{"compound": "gas-phase dissociative electron attachment e⁻ + SiMe2(OMe)2 → SiMe2(OMe)⁻ + OCH3", "method": "ωB97M-V//ωB97X-D3(BJ)", "remark": "not checked against measurements", "thermodynamic threshold (T = 0 K) [eV]": 4.19}